Calculated properties

rVV10 gives the point defect Br$_\text{Se}$ (site 1 of 2) in Mo$_2$SSe$_2$Te (P3m1, No. 156) (1/8 substitution) a calculated maximum bandgap in the neighbourhood of the Fermi energy of 0.413 eV and a calculated ε(lowest unoccupied) − ε(highest occupied) of 0.000 eV.
DFT-r2SCAN gives Cu$_4$BrCl$_3$ (P$\bar{4}$3m, No. 215) a bulk modulus B of 55 GPa.
DFT (LDA) predicts that the point defect v$_\text{O}$ (q = 0) (4-fold site) in Na$_3$BiO$_4$ (P2/c, No. 13) (32-atom cell, chemical potentials of the pure elements) (remark: doubtful: it includes the strain energy of another functional's geometry) has a formation energy E$_f$ of 2.57 eV.
DFT-PBEsol predicts that the point defect P$_\text{As}$ (site 2 of 5) in In$_3$Al$_2$As$_5$ (Cm, No. 8) (1/15 substitution) has a substitution energy of -0.09 eV.